Simulation summary

Q: What does transition-state theory on rev-vdW-DF2//r2SCAN+rVV10 give for the reaction PhNMe2 → C8H10N* + H* (by C-H scission; PhNMe2 = N,N-dimethylaniline) on clean Mo(110) surface (1.12 nm² cell, gas at 10 Pa) (remark: this method missed its lab check on sticking probabilities)?
A: The Arrhenius activation energy E_a with the adsorbed state as initial state, T = 250 °C is 0.72 eV, the log10 of the rate constant from the adsorbed state in s⁻¹ at 250 °C is 6.5, the log10(k_−1/s⁻¹) for the reverse step at 250 °C is -0.9 and the base-10 logarithm of the reactive sticking coefficient, 250 °C is 0.0.

Task: estimate the r2SCAN with semicore states result for an O atom (bonded to 3 In at 2.10 to 2.22 Å) in amorphous In-Ga-Zn oxide (In:Ga:Zn = 3:1:2) (defect-free, quenched sample 5) (remark: such values missed their lab check; a learned potential made the glass).
Answer: ¹⁷O quadrupole coupling constant (C_Q) 5.64 MHz

Task: estimate the a collision-limit estimate on ωB97M-V//PBE0-D3(BJ) result for the gas-phase reaction Mn(SiH3)(CO)5 → Mn(CO)5 + SiH3 (remark: not checked against measurements).
Answer: log10 of an upper bound on the high-pressure rate constant in s⁻¹ at 200 °C -11.1, log10 of an upper bound on the high-pressure rate constant in s⁻¹ at 300 °C -6.1 and log10 of an upper bound on the high-pressure rate constant in s⁻¹ at 400 °C -2.5

Task: estimate the harmonic transition-state theory on r2SCAN+rVV10//rev-vdW-DF2 result for TaBr3* → TaBr2* + Br* on the N-terminated ε-TaN(10-11) surface (remark: the same calculation in rev-vdW-DF2 missed its lab check on barriers).
Answer: log10 k_f(200 °C) in s⁻¹ 10.7, log10 k_f(300 °C) in s⁻¹ 11.0, log10 k_f(400 °C) in s⁻¹ 11.3 and log10 k_b (s⁻¹ per site, unit coverages) at 300 °C 7.3

Q: What does B2GP-PLYP-D3(BJ)//ωB97X-D3(BJ) give for gaseous MnS (name: manganese monosulfide) (remark: not checked against measurements)?
A: The vertical IE is 8.06 eV, the ionization energy (adiabatic) is 7.93 eV and the EA_vert is 1.69 eV.

Task: estimate the CCSD(T)//ωB97X-D3(BJ) result for the gas-phase dissociative ionization e⁻ + Al(MeCp) → Al + MeCp⁺ + 2 e⁻ (remark: not checked against measurements; a ground state's spin is unsure).
Answer: E_th (thermochemical, 0 K) 12.02 eV

Q: What does LAK + Boltzmann transport with a constant relaxation time give for CrB-type vanadium monoboride (r2SCAN structure, axes c < a < b) (remark: the same calculation in r2SCAN missed its lab check on Hall coefficients for a constant mean free path)?
A: The ordinary Hall coefficient for B ∥ a and ω_cτ ≪ 1 at 295 K (R_H < 0 for electrons) is -6.91 ×10⁻¹⁰ m³/C, the ordinary low-field Hall coefficient R_H for B ∥ b at 295 K (negative for electrons) is -3.45 ×10⁻¹⁰ m³/C, the ordinary weak-field Hall coefficient at 295 K with the field along the c axis (negative for electron-like carriers) is -10.8 ×10⁻¹⁰ m³/C and the ordinary Hall coefficient R_0 in the weak-field limit at 295 K, averaged over directions (negative for electron-like carriers) is -7.04 ×10⁻¹⁰ m³/C.

Q: What does hybrid DFT (HSE06) give for a Ga dangling bond (backed by two As and one O) with Si in place of the Ga near the interface of Al2O3 on cation-terminated In0.5Ga0.5As(001) (0.4 Å into the In0.5Ga0.5As from interface 1, the upper cation-terminated (001) face of In0.5Ga0.5As against Al2O3) (remark: one site in one model)?
A: The net spin magnetic moment in charge state -1 is 1 μB, the closest-neighbor bond length of the Si atom, to As, charge state -1 is 2.449 Å, the q_IAO(Si), charge state -1 is 0.07 e and the largest atomic Hirshfeld spin population, on Si, charge state -1 is 0.52 μB.